DFT-r2SCAN gives the (10-11) surface of Nb6Zn7 (R-3m) (ending in Nb over Zn) a work function of 4.04 eV.
DD-RSH-CAM predicts that F at the O position in anatase (TiO2) has a transition level below conduction band (+1/0) of 0.00 eV.
DFT-HSE06 gives Mg on Ga's site next to interstitial Ga in wurtzite GaN (P63mc) (remark: Mg_Ga–Ga_i(+2) has rearranged away from the named sites) a binding energy (positive if they attract) (Fermi level at the valence band's top) of 3.84 eV, a binding energy (positive if they attract) (Fermi level at mid-gap) of 3.97 eV, a binding energy (positive if they attract) (Fermi level at the conduction band's bottom) of 1.57 eV and a binding energy (positive if they attract) (between neutral defects) of 4.64 eV.
DFT-HSE06 predicts that C12H14CaN8 (P21/c) has a calculated layer band gap of 4.73 eV.